[r2SCAN+SOC] rhombohedral Al2GaIn2P5 (R3m, no. 160): electron effective mass m* = 0.15 mₑ
[r2SCAN meta-GGA] Cs3SnPb2I9 (P-3m1): electron effective mass m* = 0.16 mₑ
[PBE+D3(BJ)] monoclinic indium monosulfide (C2/m, no. 12): electron effective mass m* = 0.27 mₑ [measured: InS (orthorhombic, Pnnm): electron mass 0.4 m_e]
[DFT-LDA] rhombohedral BiSbTe3 (R3m, no. 160), atomically thin sheet, 3L: electron effective mass m* = 0.08 mₑ
[GLLB-SC] triclinic ZnMg3Si4N8 (P1, no. 1): electron effective mass m* = 0.37 mₑ
[GLLB-SC] trigonal ZnMgSe2 (P3m1, no. 156): electron effective mass m* = 0.16 mₑ
[DFT (PBE)] monoclinic BiSb3SeTe5 (Cm, no. 8): electron effective mass m* = 0.15 mₑ
[DFT (PBE)] monoclinic AlIn2P2As (Cm, no. 8): electron effective mass m* = 0.07 mₑ
[r2SCAN meta-GGA] monoclinic HfZrGeTiO8 (P2, no. 3) (remark: doubtful): electron effective mass m* = 1.36 mₑ
[PBE+D3(BJ)] 3R-MoS2 (R3m), sheet, 5 layers: electron effective mass m* = 0.73 mₑ
[PBEsol+D3(BJ)] rhombohedral In2TeSe (R3m, no. 160), atomically thin sheet, 3L: electron effective mass m* = 0.13 mₑ
[DFT (PBEsol)] rhombohedral AlGa2InO6 (R3, no. 146): electron effective mass m* = 0.24 mₑ
[DFT (PBEsol)] GaAlS3 (Cm): electron effective mass m* = 0.54 mₑ
[DFT-LDA] monoclinic AlScGa2In4N8 (C2, no. 5): electron effective mass m* = 0.16 mₑ
[DFT (PBE)] tetragonal Na2BrF (P4/mmm, no. 123): electron effective mass m* = 0.42 mₑ
[PBE+D3(BJ)] 1T-HfS2 (P-3m1): electron effective mass m* = 0.55 mₑ
[DFT (PBEsol)] tetragonal zirconium titanate (I4_1/a, no. 88): electron effective mass m* = 1.89 mₑ
[PW91] La3ScO6 (R3): electron effective mass m* = 0.87 mₑ
[PW91] rhombohedral GaYO3 (R-3c, no. 167): electron effective mass m* = 0.51 mₑ
[DFT (PBE)] orthorhombic Ga4InP5 (Imm2, no. 44): electron effective mass m* = 0.09 mₑ
[r2SCAN meta-GGA] hexagonal Si3As3N (P6_3/m, no. 176): electron effective mass m* = 0.30 mₑ
[DFT (PBE)] Li2NbBiO6 (R-3): electron effective mass m* = 0.67 mₑ
[r2SCAN meta-GGA] monoclinic AlScSi2O7 (C2, no. 5) (remark: doubtful): electron effective mass m* = 2.16 mₑ
[PBE+D3(BJ)] Li4Ga2AlInO8 (C2): electron effective mass m* = 0.43 mₑ
[DFT (PBE)] cubic SnMg4SiO8 (F-43m, no. 216): electron effective mass m* = 0.31 mₑ
[optB88-vdW] rhombohedral tungsten disulfide: electron effective mass m* = 0.61 mₑ
[PBEsol+D3(BJ)] 2H-cadmium iodide, atomically thin sheet, 4L: electron effective mass m* = 0.40 mₑ
[PBE+D3(BJ)] NbSeSBr2 (P-1) (remark: doubtful): electron effective mass m* = 1.92 mₑ
[DFT (PBEsol)] hexagonal Sc2OSSe (P6_3mc, no. 186): electron effective mass m* = 0.45 mₑ
[PBE+D3(BJ)] Bi4Sb4Se6TeS5 (Pm): electron effective mass m* = 0.25 mₑ
[LAK] Na2TaNbO6 (R3): electron effective mass m* = 0.76 mₑ
[DFT (PBEsol)] tetragonal WMoCaSrO8 (I-4, no. 82) (remark: doubtful): electron effective mass m* = 2.86 mₑ